DFT results

Ge(100)-(2×1) with every dimer capped by one OH and one H, the OH groups aligned on one side of the row, surface Ge atom (bonded to H and 3 Ge; 1.6 Å below the adsorbate-free surface's top heavy atom) beside reacted SiH2I2 (split into H3IO2Si (with H2O2 from the slab, with no bond to the surface), H (on Ge) and I (on Ge)), coverage 0.78 per nm²
functional: r2SCAN on r2SCAN+rVV10 geometries
remark: other products may be lower
initial-state Bader charge of Ge (no core hole): 0.33 e
Ge Bader charge (core-hole state, incl. hole charge): 0.03 e